At the rev-vdW-DF2 level, AlHCl adsorbed on Al-terminated Ni2Al3(10-11) shows a nearest-neighbour distance from adsorbate Al to surface Al of 2.68 Å, a nearest-neighbour H_ads–Al_surf distance of 1.73 Å, a d(Al–Cl) in the adsorbate of 2.14 Å and a d(Al–H) in the adsorbate of 1.75 Å.